DFT results

Task: estimate the rev-vdW-DF2 result for the decomposition of surface-bound CH3C(O)C(CH)CH2 to surface-bound CH2C(CH)C(CH2)O and hydrogen adatom on Ru(10-11) (remark: this method missed its lab check).
Answer: transition-state energy relative to the adsorbed reactant 0.57 eV